RbTlBr3 [R-3, rhombohedral], Ba_Rb center, substitution level 1/6
functional: DFT-r2SCAN
remark: doubtful: the moment doesn't fit the electron count, so bands are partly filled on this k-mesh
net μ_spin per cell: 0.556 μ_B
largest local magnetic moment (spin contribution): 0.140 μ_B

CdZn3S3Se [Pmm2, orthorhombic], neutral V_Zn center (site 3 of 3), supercell size: 32 atoms
functional: DFT (LDA)
remark: doubtful: the moment doesn't fit the electron count, so bands are partly filled on this k-mesh
net μ_spin per cell: 0.753 μ_B
largest local magnetic moment (spin contribution): 0.088 μ_B

layered perovskite Li2SrTa2O7 [I4/mmm, tetragonal], F_O center (5-fold site), substitution level 1/14
functional: DFT-HSE06
remark: doubtful
net μ_spin per cell: 0.000 μ_B
largest local magnetic moment (spin contribution): 0.000 μ_B

HfW2O8 [P-3m1, trigonal], Ta_W center, substitution level 1/6
functional: PBEsol+U
net μ_spin per cell: 1 μ_B
largest local magnetic moment (spin contribution): 0.468 μ_B

H3OBr, neutral H vacancy in a sheet, 35-atom cell
functional: r2SCAN+D3(BJ)-ATM
net μ_spin per cell: 1 μ_B
largest local magnetic moment (spin contribution): 0.406 μ_B

tetragonal PbTiO3 [P4mm], Ru substituting for Ti, 1 in 8
functional: r2SCAN+rVV10
net μ_spin per cell: 2 μ_B
largest local magnetic moment (spin contribution): 1.107 μ_B

CsRb2BiF6 [R3, rhombohedral], neutral V_F center (site 1 of 2), supercell size: 40 atoms
functional: DFT-r2SCAN
net μ_spin per cell: 0.999 μ_B
largest local magnetic moment (spin contribution): 0.356 μ_B

wolframite-type MgWO4 [P2/c, monoclinic], Cu_Mg center, 25% Cu-doped
functional: PBEsol+SOC
net μ_spin per cell: 0.996 μ_B
largest local magnetic moment (spin contribution): 0.611 μ_B
maximum on-site orbital magnetic moment (absolute value): 0.119 μ_B

cubic elpasolite Cs2KInCl6, Pb_In center, substitution level 1/4
functional: rMS-RPBEl
net μ_spin per cell: 0.997 μ_B
largest local magnetic moment (spin contribution): 0.263 μ_B

Cu2TlAlSe4 [I-42m, tetragonal], Ni_Cu center, substitution level 1/8
functional: DFT-PBEsol
remark: doubtful: the moment doesn't fit the electron count, so bands are partly filled on this k-mesh
net μ_spin per cell: 1.149 μ_B
largest local magnetic moment (spin contribution): 0.697 μ_B

Cs2Mn3Te4 [Ibam], As substituting for Te, 1 in 16
functional: r2SCAN+rVV10
remark: not the ground state
net μ_spin per cell: 59 μ_B
largest local magnetic moment (spin contribution): 4.574 μ_B

ilmenite-type NiTiO3, Mn_Ti center, 12.5% Mn-doped
functional: N12
remark: not the ground state; doubtful: the moment doesn't fit the electron count, so bands are partly filled on this k-mesh
net μ_spin per cell: 16.25 μ_B
largest local magnetic moment (spin contribution): 1.474 μ_B

stannite Cu2CdSnSe4, Fe_Sn center, substitution level 1/4
functional: DFT-PBEsol
remark: doubtful: the moment doesn't fit the electron count, so bands are partly filled on this k-mesh
net μ_spin per cell: 3.869 μ_B
largest local magnetic moment (spin contribution): 3.132 μ_B

ε-InSe, Rh_In center (site 2 of 2), substitution level 1/16
functional: rVV10
remark: doubtful
net μ_spin per cell: 0.221 μ_B
largest local magnetic moment (spin contribution): 0.121 μ_B

CuHgF5 [P-1], Br substituting for F (next to 2 Cu), 1 in 20
functional: LC-ωPBE
net μ_spin per cell: 0.000 μ_B
largest local magnetic moment (spin contribution): 1.230 μ_B

monoclinic AlNbO4 [C2/m], Sn substituting for Al, 1 in 6
functional: r2SCAN+D3(BJ)-ATM
net μ_spin per cell: 1 μ_B
largest local magnetic moment (spin contribution): 0.340 μ_B

Ba2V2O7 [P-1], Ti substituting for V (5-fold site), 1 in 8
functional: BLYP
net μ_spin per cell: 1 μ_B
largest local magnetic moment (spin contribution): 0.639 μ_B

BaMg2MnSe4 [P2_1/m, monoclinic], neutral V_Mn center, supercell size: 32 atoms
functional: DFT-PBEsol
remark: doubtful: the moment doesn't fit the electron count, so bands are partly filled on this k-mesh
net μ_spin per cell: 4.235 μ_B
largest local magnetic moment (spin contribution): 3.696 μ_B

ZrSn3Se8 [P-1], Cr substituting for Sn (site 1 of 2), 1 in 6
functional: revM06
remark: doubtful: the moment doesn't fit the electron count, so bands are partly filled on this k-mesh
net μ_spin per cell: 3 μ_B
largest local magnetic moment (spin contribution): 3.344 μ_B

Mn2GeS4 [Fd-3m, cubic], neutral V_S center, supercell size: 28 atoms
functional: HSE12s
net μ_spin per cell: 39.89 μ_B
largest local magnetic moment (spin contribution): 4.564 μ_B

MgI2 [P3m1, trigonal], S_I center (site 3 of 6), substitution level 1/24
functional: r2SCAN+D3(BJ)
net μ_spin per cell: 1 μ_B
largest local magnetic moment (spin contribution): 0.577 μ_B

Y2ScInN4 [Pmm2, orthorhombic], neutral V_Y center (site 2 of 2), supercell size: 32 atoms
functional: DFT-HSE06
remark: doubtful
net μ_spin per cell: 0.250 μ_B
largest local magnetic moment (spin contribution): 0.410 μ_B

CdHgTe2 [P3m1, trigonal], Au_Hg center (site 2 of 2), substitution level 1/8
functional: WC
remark: doubtful
net μ_spin per cell: 0.275 μ_B
largest local magnetic moment (spin contribution): 0.040 μ_B

NiO [R-3m, rhombohedral], Ge_O center, substitution level 1/32
functional: AK13
net μ_spin per cell: 0.004 μ_B
largest local magnetic moment (spin contribution): 1.532 μ_B